Calculated properties

Formula	Space group	System	Theory	Result
orthorhombic AgAuBaZn₂	Imm2, no. 44	197Au Mössbauer resonance	r2SCAN	quadrupole splitting (Au) -1.71 mm/s; field gradient Vzz (Au) -16.1 ×10²¹ V/m²; field gradient's asymmetry (Au) 0.05
monoclinic CoIr₂La₈Rh	P2/m, no. 10	193Ir Mössbauer resonance	r2SCAN	quadrupole splitting (Ir) -2.98 mm/s; field gradient Vzz (Ir) -18.2 ×10²¹ V/m²; field gradient's asymmetry (Ir) 0.60
Y6Ir5Au	Cmmm	197Au Mössbauer spectrum	r2SCAN	quadrupole splitting (Au) 0.13 mm/s
orthorhombic Au₂La₄O	Cmce, no. 64	197Au Mössbauer resonance	r2SCAN	quadrupole splitting (Au) 3.54 mm/s; field gradient Vzz (Au) 31.4 ×10²¹ V/m²; field gradient's asymmetry (Au) 0.63
tetragonal AuBa₄Ir	I4/mcm, no. 140	197Au Mössbauer resonance	r2SCAN	quadrupole splitting (Au) -0.10 mm/s; field gradient Vzz (Au) -0.92 ×10²¹ V/m²; field gradient's asymmetry (Au) 0.00
monoclinic Ag₃AuLa₆	P2₁/m, no. 11	197Au Mössbauer resonance	r2SCAN	quadrupole splitting (Au) 1.71 mm/s; field gradient Vzz (Au) 14.2 ×10²¹ V/m²; field gradient's asymmetry (Au) 0.91
Mg6AuIn	P4/mmm	197Au Mössbauer spectrum	r2SCAN	quadrupole splitting (Au) 0.25 mm/s; field gradient Vzz (Au) 2.32 ×10²¹ V/m²; field gradient's asymmetry (Au) 0.00
tetragonal AuBa₂In₃Pt₄	P-4m2, no. 115	197Au Mössbauer resonance	r2SCAN	quadrupole splitting (Au) 0.50 mm/s; field gradient Vzz (Au) 4.69 ×10²¹ V/m²; field gradient's asymmetry (Au) 0.00